Computed values

NiF3 (R-3c, no. 167), lattice parameters set to PdF3 values by TPSS → magnetic moment per atom 0.25 μB per atom